DFT results

Pd2AuBi in Fm-3m, Sb_Bi center, 1 in 8
functional: PET-MAD-S 1.6 (machine-learned potential)
energy of substitution: -0.49 eV

Cr2AuSe4 in Fd-3m
functional: PBEsol
formation energy: -0.36 eV/atom

Sc3RhCu2, thin (10-10)-oriented layer, about 8 Å thick ({211} on the underlying cubic axes), with Ni for the outermost Cu
functional: HISS+SOC
theoretical band gap: 0.00 eV

CsIF in I4/mmm, (110) face, 12.3 Å film
functional: HSE06
specific surface energy: 0.05 J/m^2